First-principles data

BEEF-vdW, on RPBE's structures predicts that a CaCu2Si2(001) slab in I4/mmm, #139 (slab: large) has an adsorption energy ΔE_ads of COOH calculated with the BEEF-vdW functional of -1.97 eV, an adsorption energy ΔE_ads of HCOO calculated with the BEEF-vdW functional of -3.06 eV and a COOH adsorption energy minus HCOO adsorption energy using the BEEF-vdW functional of 1.09 eV.